Computed values

[PET-MAD-S 1.6 (machine-learned potential)] hexagonal Ga3Ru2Sr (P6/mmm): incompressibility = 109 GPa
[PET-OMAD-S (machine-learned potential)] Ti3AlN4 (Pm-3m): incompressibility = 283 GPa
[HSE06] tetragonal NiSc2Mg2 (I4/mmm): incompressibility = 61 GPa
[SOGGA11] MgTiPtZn (F-43m): incompressibility = 117 GPa
[PET-OMat-S (machine-learned potential)] orthorhombic FeNbW (Imma): incompressibility = 206 GPa
[GGA-PBEsol] orthorhombic ordered Ba0.5Ca2.5SiO (Imm2): incompressibility = 58 GPa
[LDA] ZrAgIn (F-43m): incompressibility = 113 GPa
[PET-OMAD-S (machine-learned potential)] Ru2InSn (P4/mmm): incompressibility = 175 GPa
[MACE-MPA-0 (machine-learned potential)] orthorhombic MoCr2Nb2Ta (Cmmm): incompressibility = 240 GPa
[PET-OMat-S (machine-learned potential)] tetragonal ordered Ca5Mg0.5Cd0.5 (I4/mmm): incompressibility = 19 GPa
[HSE06] BaMgAg2 (R-3m): incompressibility = 31 GPa
[SevenNet-l3i5 (machine-learned potential)] rhombohedral SnIn2SrO6 (R3): incompressibility = 127 GPa
[HISS] orthorhombic SrSiAsP (I2_12_12_1): incompressibility = 57 GPa
[EAM (force field)] AuCu3 (Pmmm): incompressibility = 119 GPa; vs experiment: AuCu3 (phase not stated): bulk modulus = 151.8 GPa (300 K, cubic, from single-crystal elastic constants)
[PET-OMat-S (machine-learned potential)] orthorhombic ZnCoZr (Imma): incompressibility = 126 GPa
[GGA-PBEsol] orthorhombic SbNO (I2_12_12_1): incompressibility = 21 GPa